1. MoReTe4, sheet: PBEsol mean distance to the nearest neighbour 2.677 Å, height between the outermost atoms 4.020 Å, lattice constant a 3.351 Å, lattice constant b 6.163 Å, mean distance from the Te site to its 3 nearest neighbours 2.718 Å
2. Lu2FeCoC2 [Pmmm]: PET-OMat-S (machine-learned potential) shear modulus (Hill average) 63.79 GPa, Young's modulus (Hill average) 166.2 GPa, Poisson's ratio (Hill average) 0.302, longitudinal speed of sound in a polycrystal 4.886 km/s, transverse speed of sound in a polycrystal 2.600 km/s, elastic Debye temperature 356.1 K
3. WMoSe2Te2 [P-6m2], -1.2% biaxial strain in the (0001) plane: PBE+D3(BJ) volume 21 Å³/atom
4. TiSeTe, sheet, in the unit cell of MoSeTe: HSE06 (remark: doubtful: this k-mesh is coarse for a metal) work function 4.8 eV
5. spinel zinc indate: r2SCAN calculated band gap 1.9 eV
6. InAlCO [P63mc, hexagonal]: MACE-MPA-0 (machine-learned potential) shear modulus (Hill average) 66.12 GPa, Young's modulus (Hill average) 174.6 GPa, elastic constant C11 271.5 GPa, elastic constant C12 116.1 GPa, elastic constant C13 93.64 GPa, elastic constant C33 305.2 GPa
7. Sc3InN4 [Cmmm]: r2SCAN volume 12 Å³/atom
8. ZrO2 (zirconia) [P42/nmc, tetragonal], +3% uniaxial strain parallel to [110]: GLLB-SC mean electron mass 0.96 m_e